MgCdSeS [Pmm2], -2.25% biaxial strain in the (001) plane, other dimensions held by HSE03 (remark: without LO-TO splitting) -> highest Γ-point phonon frequency 288 1/cm
Mn (elemental manganese) [R3̄m] by HSE06 (remark: doubtful: the cells may differ in a second way, such as a distortion that only some of them made, so their differences needn't come from the stated change) -> min. optical phonon freq. at Γ (imag. as negative) 45.74 1/cm
Ga₄InAs₄Sb [Imm2] by PBEsol (remark: without LO-TO splitting) -> highest Γ-point phonon frequency 257 1/cm
AlSc₂YN₄ [Cmmm] by r2SCAN -> cell volume per atom 11.5 Å^3/atom